Computed values

We ran r2SCAN+rVV10 on a neutral vacancy on the Mo sublattice (V(Mo)) (site 2 of 3) in Mo3NbSe6Te2 (space group P3m1) (36 atoms per supercell, pure elements as reference) and found that its E_f is 4.13 eV.

When In substituting for Mg in MgLa2Cu4Si3 (space group P-4m2) (1 in 4) is calculated with BEEF-vdW, the DOS within ~0.4 eV of EF is 0.422 states/eV per atom.

We ran r2SCAN-L on antiperovskite InNi3N and found that its DOS within ~0.4 eV of EF is 0.443 states/eV per atom.

We ran HSE12 on the (100) surface of MgZrAg (space group P4/nmm) (11.5 Å film) and found that its DOS within ~0.2 eV of EF is 0.390 states/eV per atom.

When the NiPdCaP2(100) surface (space group I-4m2) (8.0 Å thick film) is calculated with MACE-MPA-0 (machine-learned potential), the surface energy σ is 0.95 J/m².

When NbZrN (space group P4/nmm) is calculated with TM, the calculated band gap Eg is 0.00 eV.

When WYO4 (space group C2/c) is calculated with LDA+U, the DOS within ~0.4 eV of EF is 0.474 states/eV per atom.

We ran HSE12 on ordered InP0.75As0.25 (space group R3m) and found that its calculated minimum vertical band gap is 1.260 eV.

When the Ga2CaSr2Ge2(010) surface (space group Immm) (9.2 Å thick film) is calculated with r2SCAN+SOC (remark: doubtful: it includes the strain energy of another functional's geometry), the surface energy σ is 0.94 J/m².

We ran r2SCAN on the (11-20) surface of HgSnBi2 (space group R-3m) (4.4 Å film) and found that its DOS within ~0.2 eV of EF is 0.149 states/eV per atom.

When a neutral vacancy on the C sublattice (V(C)) in GeSi6C (space group Pmm2) (supercell size: 32 atoms) is calculated with rev-vdW-DF2, the DOS within ~0.4 eV of EF is 0.174 states/eV per atom.

We ran DSH on Al2AgNa3B2S8 (space group C2) and found that its E_onset (α = 10 μm⁻¹) is 5.147 eV, its optical reflectivity at a wavelength of 589 nm is 14.41 %, its refractive index at 589 nm is 2.224, its imaginary refractive index (589 nm) is 0.000, its refractive index at 193 nm is 3.170 and its imaginary refractive index (193 nm) is 0.807.

We ran SevenNet-l3i5 (machine-learned potential) on K substituting for Zr in 1T-ZrTe2 (space group P-3m1) (1 in 9) (remark: doubtful: it includes the strain energy of another functional's geometry) and found that its ΔE_sub is 2.33 eV.

We ran PBEsol on Al3Rh2Ir (space group P4/mmm) and found that its frequency of the lowest Γ-point optical mode (negative values denote imaginary frequencies) is 103.3 cm-1.

When C substituting for O (C(O)) in pyrite IrO2 (1/16 substitution) is calculated with r2SCAN, the DOS within ~0.4 eV of EF is 0.567 states/eV per atom.

We ran LDA on the wurtzite MnTe(11-20) surface (6.6 Å thick film) (remark: not the ground state; doubtful: it includes the strain energy of another functional's geometry) and found that its surface energy σ is 0.50 J/m².

When the β-PbO2(001) surface (space group P4_2/mnm) (6.8 Å thick film) is calculated with PBEsol (remark: doubtful: the gap is so narrow that the bands may be crossed or inverted), the calculated minimum vertical band gap is 0.094 eV.

When the Tl2SeI4(101) surface (space group I4/mmm) (5.9 Å thick film) is calculated with HSE06, the surface energy σ is 0.04 J/m².

When the ordered Mg0.5Cd0.25Zn0.25Se(010) surface (space group Cm) (8.3 Å thick film) is calculated with PBEsol, the calculated minimum vertical band gap is 2.214 eV.

We ran PBEsol on Hf substituting for Cd (Hf(Cd)) in CdGeP2 chalcopyrite (1/16 substitution) (remark: doubtful: the moment doesn't fit the electron count, so bands are partly filled on this k-mesh) and found that its M_tot per cell is 1.761 Bohr magnetons and its largest atomic spin magnetic moment is 0.454 Bohr magnetons.

We ran PBEsol on the RuZr3O(110) surface (space group Cmcm) (6.3 Å thick film) and found that its average nearest-neighbor distance is 2.289 Å, its slab thickness between the outermost nuclei is 5.154 Å and its minimum interatomic distance is 2.123 Å.

We ran r2SCAN on the B20 GaPd(001) surface (9.8 Å thick film) and found that its DOS within ~0.2 eV of EF is 0.288 states/eV per atom.

We ran r2SCAN on the BiSnAg2Au2(100) surface (space group I4mm) (8.3 Å thick film) and found that its average nearest-neighbor distance is 2.830 Å, its slab thickness between the outermost nuclei is 6.788 Å and its minimum interatomic distance is 2.783 Å.

We ran PET-OMat-S (machine-learned potential) on vanadium substituting for Nb in NbFeGe2 (space group P4/nmm) (1/8 substitution) and found that its ΔE_sub is 0.62 eV.

When a film with its surfaces parallel to the (110) planes of RuWV4 (about 8 Å thick, with iron in place of the outermost ruthenium) is calculated with LDA, the DOS within ~0.2 eV of EF is 0.998 states/eV per atom.

We ran r2SCAN on the CaAs(10-10) surface (space group P-62m) (18.0 Å thick film) and found that its surface energy σ is 0.96 J/m².

We ran TASK on VCu3STe3 (space group R3m) and found that its hole conductivity effective mass (directional harmonic mean) is 0.428 m0.

When RaPtBr2Cl4 (space group C2) is calculated with PBEsol, the ΔEf is -1.24 eV/atom.

We ran PBEsol on BeHgMgS3 (space group P3m1) and found that its ΔEf is -0.77 eV/atom.

We ran r2SCAN on a neutral vacancy on the Hf sublattice (V(Hf)) in Sn4Ti6Hf (space group R-3m) (44 atoms per supercell, pure elements as reference) and found that its E_f is 2.26 eV.

We ran HSE06 on ordered AlP0.25As0.25Sb0.5 (space group Amm2) and found that its calculated largest energy gap near the Fermi level is 1.274 eV and its calculated energy of the lowest unoccupied state relative to the highest occupied state is 1.274 eV.

When a neutral vacancy on the vanadium sublattice (v(V)) (site 2 of 3) in V5KS8 (space group C2/m) (supercell size: 28 atoms) is calculated with PBEsol+DMFT, the max. long-lived d moment (PM state) is 0.987 Bohr magnetons and the maximum equal-time d-shell moment is 2.006 Bohr magnetons.